Calculated properties

low-density amorphous InGaZnO₄ (5.53 g/cm³), O atom (bonded to 2 In and 1 Ga; 2.76 Å from the defect) at an O vacancy holding one H (charge +1; as H on metal; the missing O was bonded to 3 In and 1 Ga; nearest metals Ga at 1.9 Å, In at 2.5 Å, In at 2.5 Å, In at 2.6 Å and Ga at 3.3 Å) by DFT-r2SCAN (remark: such values missed their lab check; a learned potential made the glass) → C_Q (e²qQ/h) of ¹⁷O 6.66 MHz, asymmetry parameter of the nuclear quadrupole interaction 0.11